Task: estimate the r²SCAN+rVV10 result for tetrakis(dimethylamido)hafnium adsorbed on a full inhibitor layer of pyridine (bound by pyridine → C5H4N* + ½ H2; 4.7 per nm²), less one molecule per cell, on bare tungsten(110) (1.48 nm² cell) (remark: not checked against measurements).
Answer: adsorption energy of the intact molecule, negative when bound -1.15 eV